Q: What does HSE06 hybrid DFT give for a neutral Mo vacancy (next to 8 Mo) in VMo8 (space group I4/mmm) (27-atom cell, Mo-rich) (remark: doubtful: it includes the strain energy of another functional's geometry)?
A: The ΔEf is 4.0 eV.

Q: What does HSE06 hybrid DFT give for the neutral Zn vacancy (VZn) (site 2 of 3) in tetragonal Ba₂Au₃Zn₄Ge (space group No. 115) (30-atom cell, from the pure elements) (remark: doubtful: it includes the strain energy of another functional's geometry)?
A: The ΔEf is 0.6 eV.

Q: What does optPBE-vdW give for a neutral Se vacancy (site 1 of 3) in W3VS5Se3 (space group Pm) (24-atom cell, from the pure elements) (remark: doubtful: it includes the strain energy of another functional's geometry)?
A: The ΔEf is 2.6 eV.

Q: What does LAK give for a neutral As vacancy (next to 3 Al and 1 Ga) in In2GaAlAs4 (space group R3m) (32-atom cell, from the pure elements) (remark: doubtful: it includes the strain energy of another functional's geometry)?
A: The ΔEf is 4.1 eV.